First-principles data

Compound; Method; Remark; Eth (thermochemical, 0 K) [eV]
reaction InFBr2(g) + e⁻ → InBr2(g) + F⁻(g); PBE0-D3(BJ)//ωB97X-D3(BJ); not checked against measurements; 1.06
gas-phase dissociative electron attachment e⁻ + BMeI2 → BI2⁻ + CH3; CCSD(T)//ωB97X-D3(BJ); not checked against measurements; 2.34